Simulation summary

crystal & space group & method & effective mass of electrons [m0] \\
\hline
Al$_{2}$Ga$_{4}$N$_{5}$P & Cm & r²SCAN & 0.20 \\